Calculated properties

Within a mean-field microkinetic model on optB88-vdW//rev-vdW-DF2 (worse than guessing on published processes), ruthenium thermal ALD on the Ru(10-11) surface by alternating Ru(DMBD)(CO)<sub>3</sub> and H<sub>2</sub>O pulses (doses: 10 Pa for 2 s then 100 Pa for 10 s, with 5 s purges, dmbd: 2,3-dimethylbutadiene) (remark: this model missed its lab check; the precursor already loosens a ligand as it lands; the model has no sink for the precursor's carbon, so any that stays limits growth; no growth of Ru, with solid C favoured; that may be false, as this functional puts deposition too far uphill) is found to have a net growth per cycle of ruthenium at a deposition temperature of 100 °C of 0.00 atoms/nm² and a net growth per cycle of ruthenium at a deposition temperature of 200 °C of 0.00 atoms/nm².